Simulation summary

K$_3$TlPu$_2$S$_6$ in No. 12 was studied in r2SCAN+rVV10, where its valence band edge splitting ΔE$_v$ between spin channels equals 0.11 eV and its onset of opposite-spin states above the bottom of the conduction band equals 1.34 eV.

Rb$_2$AcNpSe$_4$ in No. 10 was studied in r2SCAN+rVV10, where its valence band edge splitting ΔE$_v$ between spin channels equals 1.61 eV and its onset of opposite-spin states above the bottom of the conduction band equals 0.28 eV.

Within r2SCAN+U, CaTiF$_5$ in No. 14 is found to have a valence band edge splitting ΔE$_v$ between spin channels of 4.36 eV and an onset of opposite-spin states above the bottom of the conduction band of 0.67 eV.

(NH$_4$)$_2$CdNi(SCN)$_6$ in No. 14 was studied in r2SCAN+rVV10, where its valence band edge splitting ΔE$_v$ between spin channels equals 0.13 eV and its onset of opposite-spin states above the bottom of the conduction band equals 0.37 eV.

Within r²SCAN, Np$_3$P$_4$ in No. 220 is found to have a valence band edge splitting ΔE$_v$ between spin channels of 0.03 eV and an onset of opposite-spin states above the bottom of the conduction band of 0.35 eV.

Cs2CaPu3O12 in P-1 was studied in r2SCAN+U, where its valence band edge splitting ΔE$_v$ between spin channels equals 0.39 eV and its onset of opposite-spin states above the bottom of the conduction band equals 0.13 eV.

Ce$_2$EuSi$_2$S$_8$ in No. 9 was studied in r²SCAN, where its valence band edge splitting ΔE$_v$ between spin channels equals 2.19 eV and its onset of opposite-spin states above the bottom of the conduction band equals 0.81 eV.

MnC6O6N2H6S2F6 in P-1 was studied in r2SCAN+U+rVV10, where its valence band edge splitting ΔE$_v$ between spin channels equals 1.26 eV and its onset of opposite-spin states above the bottom of the conduction band equals 0.50 eV.

Within r2SCAN+U, KAgUCl6 in P-31c is found to have a valence band edge splitting ΔE$_v$ between spin channels of 0.26 eV and an onset of opposite-spin states above the bottom of the conduction band of 0.90 eV.

Within r2SCAN+U, monoclinic perovskite bismuth manganite in No. 15 is found to have a valence band edge splitting ΔE$_v$ between spin channels of 1.39 eV and an onset of opposite-spin states above the bottom of the conduction band of 1.61 eV.

Within r2SCAN+U, Fr2CuCr4O14·2H2O in P-1 is found to have a valence band edge splitting ΔE$_v$ between spin channels of 0.05 eV and an onset of opposite-spin states above the bottom of the conduction band of 0.35 eV.

SrCuZn2F8 in Cmmm was studied in r2SCAN+U, where its valence band edge splitting ΔE$_v$ between spin channels equals 0.40 eV and its onset of opposite-spin states above the bottom of the conduction band equals 1.69 eV.

Within r2SCAN+U, Rb$_2$PuBr$_2$Cl$_4$ in No. 12 is found to have a valence band edge splitting ΔE$_v$ between spin channels of 0.37 eV and an onset of opposite-spin states above the bottom of the conduction band of 1.10 eV.

LiVO(CO$_3$) in No. 14 was studied in r2SCAN+U, where its valence band edge splitting ΔE$_v$ between spin channels equals 1.60 eV and its onset of opposite-spin states above the bottom of the conduction band equals 1.17 eV.

C$_{12}$H$_{24}$B$_2$F$_8$GdNa$_5$O$_{21}$ in No. 155 was studied in r2SCAN+rVV10, where its valence band edge splitting ΔE$_v$ between spin channels equals 0.00 eV and its onset of opposite-spin states above the bottom of the conduction band equals 0.48 eV.

Within r2SCAN+U, Cs$_3$SrNp$_2$O$_9$ in No. 156 is found to have a valence band edge splitting ΔE$_v$ between spin channels of 0.01 eV and an onset of opposite-spin states above the bottom of the conduction band of 0.05 eV.

Within r2SCAN+U, rutile VO2 in P42/mnm is found to have a valence band edge splitting ΔE$_v$ between spin channels of 0.72 eV and an onset of opposite-spin states above the bottom of the conduction band of 0.93 eV.

SrTiVO$_5$ in No. 15 was studied in r2SCAN+U, where its valence band edge splitting ΔE$_v$ between spin channels equals 2.58 eV and its onset of opposite-spin states above the bottom of the conduction band equals 0.45 eV.

Y2NiCoO6 in R-3 was studied in r2SCAN+U, where its valence band edge splitting ΔE$_v$ between spin channels equals 0.75 eV and its onset of opposite-spin states above the bottom of the conduction band equals 0.48 eV.

Within r2SCAN+U, Ba4CaCu2Fe4F28 in C2 is found to have a valence band edge splitting ΔE$_v$ between spin channels of 0.76 eV and an onset of opposite-spin states above the bottom of the conduction band of 0.11 eV.

Within r2SCAN+U, MgMnVF$_6$ in No. 102 is found to have a valence band edge splitting ΔE$_v$ between spin channels of 2.06 eV and an onset of opposite-spin states above the bottom of the conduction band of 0.22 eV.

Within r2SCAN+U, MgCoSn2V3(PO4)6 in P1 is found to have a valence band edge splitting ΔE$_v$ between spin channels of 1.15 eV and an onset of opposite-spin states above the bottom of the conduction band of 1.00 eV.

Within r²SCAN, CdCr2Se3S in Imm2 is found to have a valence band edge splitting ΔE$_v$ between spin channels of 0.09 eV and an onset of opposite-spin states above the bottom of the conduction band of 0.09 eV.

Rb2NaNpCl6 in P21/c was studied in r2SCAN+U, where its valence band edge splitting ΔE$_v$ between spin channels equals 2.41 eV and its onset of opposite-spin states above the bottom of the conduction band equals 0.78 eV.